First-principles data

According to r2SCAN molecular dynamics, the recoil ejection of Si from the surface of bare (100) face of Si with tilted dimers in p(2×2) periodicity (kick 25° from the outward normal at a random open azimuth to the Si atom, which has 3 Si-Si bonds to the surface and is outermost, 1.18 nm² cell at 0 K, one trajectory after a recoil of 9.555 eV) has a force pulling the Si back (at 7.89 fs) of 2.39 eV/Å, a force pulling the Si back (at 15.16 fs) of 3.24 eV/Å, a force pulling the Si back (at 23.26 fs) of 2.96 eV/Å, a force pulling the Si back (at 34 fs) of 2.11 eV/Å, a force pulling the Si back (at 46.1 fs) of 1.43 eV/Å and a force pulling the Si back (at 61.23 fs) of 1.26 eV/Å.